| Compound | Symmetry | Functional | Shear modulus [GPa] | Young's modulus [GPa] |
|---|---|---|---|---|
| As<sub>2</sub>CuSb | I-42d, tetragonal | r2SCAN | 31 | 80 |
| Bi<sub>2</sub>SnSr<sub>2</sub> | Immm, orthorhombic | PBEsol | 21 | 53 |
| Al<sub>3</sub>TiY<sub>2</sub> | R-3m, rhombohedral | r2SCAN | 63 | 151 |
| CdPo | F-43m, cubic | r2SCAN+rVV10 | 11 | 30 |
| LiNdO<sub>6</sub>Ti<sub>2</sub> | Pmc2<sub>1</sub>, orthorhombic | r2SCAN | 72 | 185 |
| La<sub>2</sub>O<sub>6</sub>S | C2/c, monoclinic | r2SCAN | 41 | 110 |
| hexagonal Er3CuAl3Si2 | P-62m, hexagonal | r2SCAN | 67 | 163 |
| Hf<sub>5</sub>Si<sub>3</sub> | P6<sub>3</sub>/mcm, hexagonal | r2SCAN | 96 | 237 |
| ordered ZnTe<sub>0.25</sub>Se<sub>0.75</sub> | P-43m, cubic | r2SCAN+rVV10 | 28 | 74 |
| LaHfN2 | R-3m | r2SCAN | 125 | 309 |
| N<sub>6</sub>Zn | C2, monoclinic | r2SCAN+rVV10 | 8 | 21 |
| MoTa<sub>5</sub> | P4/mmm, tetragonal | r2SCAN | 62 | 170 |